Computed values

| Compound | Symmetry | System | Method | Remark | Result |
|---|---|---|---|---|---|
| short-circuited metal-insulator-metal stack (metal: W(110), insulator: wurtzite Al0.67Sc0.33N(0001)) | - | 8 cation planes thick, ordered alloy with zigzag chains of the rarer cation, bcc W strained to fit the film, abrupt single-domain model, with 1/3 N removed for each outermost cation at its top interface, polarized away from the top interface | LDA on r²SCAN+rVV10 geometries | not checked against measurements | shift of the top interface's electron barrier from the stoichiometric interface's -0.03 eV |
| In adatom on Al(111) | - | - | r²SCAN+rVV10 | this method missed its lab check on barriers | hopping diffusion barrier in the easiest direction 0.036 eV |
| AlH3(N(CH3)3) adsorbed on Ru(0001) precovered with 3.1 Me-amd per nm² | - | 1.59 nm² cell, Me-amd: N,N'-dimethylacetamidinate | RPBE//rev-vdW-DF2 | the same calculation in rev-vdW-DF2 missed its lab check on clean surfaces | adsorption energy (negative if bound) 0.33 eV |
| alpha-quartz SiO2 | P3221 | vacancy of O next to a vacancy of O, net spin 1 μB at charge +3 and 0 μB at charge +2, in a metastable form at charge +2 | r2SCAN | one charge is never the lowest (negative U); an unsure charge correction; one vibration describes it poorly; such barriers missed their lab check, and real ones can be far lower | Marcus capture barrier (electron capture at charge +3) 1.17 eV; classical capture barrier from the configuration-coordinate curves (hole capture at charge +2) 0.14 eV; Marcus capture barrier (hole capture at charge +2) 0.13 eV |
| baddeleyite-type hafnium oxide | - | Sr_Hf defect, charge -1, spin 1/2, about C1 symmetry, nucleus: Hf with 7 O at 2.03 to 2.28 Å, 3.89 Å from the atom with the most spin | DD-PBE0 on HSE06 geometries | this charge is never the stable one; the isotropic part lacks core polarization | isotropic ¹⁷⁷Hf hyperfine coupling a 7.28 MHz; axial ¹⁷⁷Hf hyperfine coupling b (A∥ = a + 2b) 3.34 MHz |
| zinc-blende SiGe | - | Ta_Si defect, an ordered alloy, charge 0, spin 1/2, about D2d symmetry, nucleus: Ta with 4 Ge at 2.53 Å, part of the defect and with the most spin | HSE06 | transition-metal guests' couplings missed their lab check; the orbital term is left out, and may be large; the isotropic part lacks core polarization; in a test radical the isotropic part was over 25% off the all-electron value | axial ¹⁸¹Ta hyperfine coupling b (A∥ = a + 2b) -47.1 MHz |
| zinc-blende GaAs | F-43m | Si on As's site next to Zn on Ga's site, charge -1, spin 1/2, about C3v symmetry, nucleus: As with 4 Ga at 2.45 to 2.48 Å, 3.95 Å from the atom with the most spin, mean of 3 alike | HSE06 | the isotropic part lacks core polarization; in a test radical the isotropic part was over 25% off the all-electron value | isotropic ⁷⁵As hyperfine coupling a 36.8 MHz; axial ⁷⁵As hyperfine coupling b (A∥ = a + 2b) 15.8 MHz |
| the reaction MoF6* → MoF5* + F* on Mo(321) precovered with 16.2 B per nm² | - | 1.11 nm² cell | RPBE//rev-vdW-DF2 | the surface itself rearranges; the search may have missed a lower arrangement of the layer; DFT didn't follow the whole path | activation barrier from the adsorbed reactant 1.25 eV; energy of the transition state relative to the gas-phase reactant 0.17 eV |
| pristine p(2×2)-reconstructed Ge(100) with buckled dimers | - | Ta atom (bonded to 5 Cl, and to Ge of the surface) of intact adsorbed TaCl5, coverage 0.78 per nm² | r²SCAN ΔSCF on r²SCAN+rVV10 geometries | not checked against measurements; less sure for a transition metal in a compound | initial-state part of the Ta 4f7/2 shift (relative to Ta bonded to 5 Cl in gaseous TaCl5) -0.60 eV |
| prereaction complex for gas-phase formation of Ta(NH2NH)(CH3O)4 and CH3OH from Ta(CH3O)5 and N2H4 by protonolysis | - | singlet | ωB97X-D3(BJ) | - | entropy at 298 K and 1 bar relative to the separated reactants -163.6 J/(mol K); total Hirshfeld charge on the first reactant's atoms -0.20 e |
| wurtzite aluminum nitride | - | (Be_Al–Zn_Al) defect complex, charge -1, spin 1/2, about Cs symmetry, nucleus: Al with 4 N at 1.87 to 1.90 Å, 1.9 Å from the atom with the most spin, mean of 2 alike | PBEsol on HSE06 geometries | the isotropic part lacks core polarization | isotropic ²⁷Al hyperfine coupling a -18.7 MHz; axial ²⁷Al hyperfine coupling b (A∥ = a + 2b) 0.68 MHz |
| nickel | Fm-3m | in shear on (001) along [110], other stresses relaxed | PBEsol | past the first instability in PBEsol | strain energy (at 17.5% shear strain) 123.6 meV/atom; strain energy (at 21% shear strain) 165.9 meV/atom; strain energy (at 24.5% shear strain) 208.8 meV/atom; strain energy (at 28% shear strain) 250.4 meV/atom |
| Si(100)-(2×1) with the dangling bond of every dimer atom saturated by one Br | - | surface Si atom (bonded to 3 Si, and to C of the adsorbate; 2.0 Å below the adsorbate-free surface's top heavy atom) beside reacted InMe3 (split into C2H6BrIn (with Br from the slab, with no bond to the surface) and CH3 (on Si)), coverage 0.85 per nm² | HSE06 ΔSCF on r²SCAN+rVV10 geometries | its lab check passed, but had no case like this; other products may be lower | core-level Si 2p3/2 binding energy (from the vacuum level of the adsorbate-free surface, calibrated to one measured line) 104.87 eV; core-level Si 2p3/2 binding-energy shift (relative to the substrate's own line) 0.06 eV |
| monoclinic zirconia | P21/c | Pt_Zr defect, charge -3, spin 1/2, about C1 symmetry, nucleus: Zr with 7 O at 2.08 to 2.31 Å and 1 Pt at 2.79 Å, 2.79 Å from the atom with the most spin | PBEsol on HSE06 geometries | this charge is never the stable one | net spin on the atom (in its Voronoi cell) 0.007 electrons |
| gaseous Ru(EtCp)Me | - | name: (ethylcyclopentadienyl)(methyl)ruthenium | binary-encounter-Bethe (BEB) theory on G0W0 levels//ωB97X-D3(BJ) | not checked against measurements | electron-impact ionization rate coefficient (Maxwellian electrons, kT = 2 eV) 2e-15 m³/s; electron-impact ionization rate coefficient (Maxwellian electrons, kT = 3 eV) 1.1e-14 m³/s; electron-impact ionization rate coefficient (Maxwellian electrons, kT = 5 eV) 5.5e-14 m³/s; electron-impact ionization rate coefficient (Maxwellian electrons, kT = 10 eV) 2.4e-13 m³/s |
| carbon | Fd-3m | (Al_C–V_C) defect complex, charge 0, spin 1/2, about Cs symmetry, nucleus: Al with 6 C at 1.98 to 2.06 Å, part of the defect, 2.06 Å from the atom with the most spin | HSE06 | the isotropic part lacks core polarization | isotropic ²⁷Al hyperfine coupling a -82.3 MHz; axial ²⁷Al hyperfine coupling b (A∥ = a + 2b) 1.94 MHz |
| a-Ga-Zn-O (cation ratio Ga:Zn = 5:1) | - | Ga atom (bonded to 5 O; 3.15 Å from the defect) at interstitial H (charge -1; as a hydroxyl; nearest metals Ga at 2.3 Å, Ga at 2.3 Å, Zn at 3.0 Å, Ga at 3.0 Å and Ga at 3.1 Å) | LAK on r²SCAN geometries | such values missed their lab check; a learned potential made the glass; the structure isn't a minimum in HSE06; metals trap two of the electrons | quadrupole coupling C_Q of ⁷¹Ga -6.5 MHz |
| zinc-blende boron nitride | - | (H_i–H_i) defect complex, charge +1, spin 1/2, about C3v symmetry, nucleus: N with 1 H at 0.98 Å and 3 B at 1.54 Å, 3.71 Å from the atom with the most spin | PBEsol on HSE06 geometries | this charge is never the stable one | isotropic ¹⁴N hyperfine coupling a 6.37 MHz; axial ¹⁴N hyperfine coupling b (A∥ = a + 2b) 1.35 MHz; quadrupole coupling eQVzz/h of ¹⁴N 1.30 MHz; net spin on the atom (in its Voronoi cell) 0.018 electrons |
| fluorinated α-Al2O3(0001), with 10.2 F per nm² | - | ligand transfer F* + Al(CH3)3 → CH3* + AlF(CH3)2, which hands CH3 to a top Al atom (originally bonded to 2 O and 2 F; already with 1 CH3 in place of as many F), 1.37 nm² cell | ωB97M-V//r²SCAN+rVV10 | r2SCAN+rVV10 missed its lab check on barriers; a higher saddle may lie on the way; a lower path may exist; the saddle may be that of another motion; the starting surface has a lower form | activation barrier (from the adsorbed state) 0.78 eV; transition-state energy (relative to the separated reactants) -0.57 eV |
| hydroxylated anatase TiO2(001), with 4.7 terminal OH per nm² | - | C atom (bonded to 3 H and C) of intact adsorbed HexSH, coverage 0.78 per nm² | HSE06 ΔSCF on r²SCAN+rVV10 geometries | its lab check passed, but had no case like this; the real surface's full reconstruction is left out | core-level C 1s binding energy (from the vacuum level of the adsorbate-free surface, calibrated to one measured line) 289.83 eV |
| N_Si–H complex near the Si(001)/Si2N2O interface | - | 3.9 Å into the Si from interface 1 | TASK | one site in one model; includes a wider rearrangement of the stack; an unsure charge correction; the same calculation in HSE06 missed its lab check | transition level above valence band of Si (+1/0) 0.82 eV |
| W-site Be in amorphous Ni55W45 | - | mean over sites | PBEsol on r²SCAN geometries | not checked against measurements; a learned potential made the glass; only 1 site gave a value | substitution energy (against bulk Be and bulk W) 0.19 eV |
| amorphous In-Ga-Zn oxide (In:Ga:Zn = 2:3:1) | - | O atom (of a hydroxyl; neighbours Ga at 1.88 Å (which has 4 O), In at 2.22 Å (5 O); H at 0.978 Å; 0.98 Å from the defect) at interstitial H (charge +1; as a hydroxyl; nearest metals Ga at 2.3 Å, Zn at 2.5 Å, In at 2.6 Å, Ga at 3.0 Å and In at 3.2 Å), 1 eV broadening, energy scale calibrated to ZnO's measured peak | r²SCAN with half a core hole | such values missed their lab check; a learned potential made the glass | onset of the O K-edge absorption (where the cross-section reaches 0.25 Mb) 533.84 eV; centroid of the O K-edge absorption (over 528 to 548 eV) 539.93 eV; peak energy of the O K-edge absorption (1st of 2 peaks) 538.3 eV; peak energy of the O K-edge absorption (2nd of 2 peaks) 545.5 eV |
| hydroxylated hexagonal La2O3(0001) (10.0 OH/nm²) | - | O atom (in AlClHO; bonded to H and Al; accepting an H bond from O) of the adsorbed product of the step O-AlMeCl* + H2O → O-AlCl(OH)* + CH4 (earlier: AlMe2Cl monomer binds at O-H and loses Me as CH4), coverage 0.83 per nm² | r²SCAN on r²SCAN+rVV10 geometries | one of several forms of this termination; the surface is metastable, as it has a lower form; the product may have lower forms; a little less sure, as it converged slowly | Bader charge of O (with the core hole, counting its charge) -0.84 e; adsorbate's gain of Bader electrons with the core hole (which overstates the charge transfer) 0.12 |
| Zn2SnO4 | P4122 | Cd on Zn's site, on the 4c site with 4 O neighbours at a mean 1.99 Å | DD-RSH-CAM | this charge state isn't settled | distance from the Cd atom to its nearest neighbour, O (charge +1) 2.08 Å; displacement of the Cd atom from the lattice site (charge +1) 0.25 Å; distance from the Cd atom to its nearest neighbour, O (charge 0) 2.12 Å; displacement of the Cd atom from the lattice site (charge 0) 0.02 Å |
| amorphous In-Ga oxide (In:Ga = 1:5) | - | O atom (bonded to 1 In and 2 Ga; 2.43 Å from the defect) at an O vacancy (charge +2; the missing O was bonded to 3 Ga; nearest metals Ga at 1.7 Å, Ga at 2.1 Å, Ga at 2.2 Å, Ga at 2.5 Å and Ga at 3.3 Å) | HSE06 on r²SCAN geometries | such values missed their lab check; a learned potential made the glass | quadrupole coupling C_Q of ¹⁷O 4.34 MHz |
| SiH2Cl adsorbed on Si-terminated TaSi2(10-12) precovered with 6.5 I per nm² | - | 1.53 nm² cell | RPBE//rev-vdW-DF2 | the same calculation in rev-vdW-DF2 missed its lab check on clean surfaces; an adsorbed state may be short-lived; the search may have missed a lower arrangement of the layer | formation energy (against SiH4(g), HCl(g) and H2(g)) 1.11 eV; change in adsorption energy from the clean surface (positive if weaker) 2.10 eV |
| amorphous oxide with a metal composition of In:Ga:Zn = 1:2:1 | - | Ga atom (bonded to 5 O; 3.66 Å from the defect) at an O vacancy (charge 0; the missing O was bonded to 2 In, 1 Ga and 1 Zn; nearest metals Zn at 1.7 Å, In at 2.1 Å, In at 2.1 Å, Ga at 2.5 Å and In at 3.3 Å) | r2SCAN | not checked against measurements; a learned potential made the glass; with the core hole its sign may differ | initial-state Ga 1s binding-energy shift (relative to its element's mean in the defect-free film) -0.08 eV; initial-state Ga 1s binding-energy shift (relative to the same atom without the defect) 0.05 eV |
| β-Si3N4(0001) with 6.0 NH2 and 6.0 NH per nm² | - | band of the Hf-N stretch of NH2 bonded to Hf (one mode per cell) at the reacting site before the step N-HfCl2(NH2)* + NH3 → N-HfCl(NH2)2* + HCl (earlier: HfCl4 binds at N-H and loses Cl as HCl, then NH3 replaces the grafted group's Cl with NH2, releasing HCl), 1.5 nm² cell | PBEsol | such values missed their lab check in r2SCAN+rVV10; less sure, as it couples to atoms that were held | harmonic wavenumber 493 cm-1 |
| iridium monosilicide | Pnma | Ag impurity, rich limits set by the pure elements or spontaneous vacancies, ignoring other compounds | r2SCAN | this method missed its lab check; this route is in doubt | equilibrium activation energy of diffusion by Ir vacancies, from its most stable site (Ir-rich) 5.06 eV; equilibrium activation energy of diffusion by Ir vacancies, from its most stable site (Si-rich) 3.59 eV |
| parallel bilayer of GaSe-type InS midway between AbbA BccB and AbbA CaaC stacking | - | sites lettered from the bottom, anions in capitals | LDA | not checked against measurements | energy relative to AbbA BccB stacking 20.59 meV per unit cell; interlayer spacing between the facing atomic planes 2.955 Å |
| titanium interstitial in amorphous Al3O3N | - | charge +3, mean over cells | r2SCAN | a learned potential made the glass | Bader charge of Ti (at the start of migration) 1.90 e; net spin moment (at the start of migration) 1 μB; distance from Ti to its nearest atom (at the start of migration) 1.82 Å; strain energy of the glass (at the start of migration) 6.33 eV |